First-principles data

Within r2SCAN, Zr2PdH2 (I4/mmm) is found to have a nearest neighbours (Zr–H) of 2.09 Å and a nearest neighbours (Zr–Pd) of 2.89 Å.